Computed values

r2SCAN molecular dynamics gives the recoil ejection of HfF from the surface of rearranged form of bare monoclinic HfO2(001), then modified (O replaced by 2 F: 0.9 per nm²) (kick along the outward normal to the group HfF as a whole with ligands that it shared with its neighbours, which has 5 Hf-O and 1 F-Hf bonds to the surface and whose Hf lies 1.20 Å below the highest atom, 1.06 nm² cell at 0 K, one trajectory after a recoil of 18.98 eV, the departing fragment being the kicked atoms with any ligands that hung on them, less any that have broken away) a Δz_frag at t = 120.42 fs of 3.52 Å, a Δz_frag at t = 151.15 fs of 4.03 Å, a Δz_frag at t = 185.5 fs of 4.53 Å, a Δz_frag at t = 226.62 fs of 5.00 Å and a Δz_frag at t = 271.46 fs of 5.53 Å.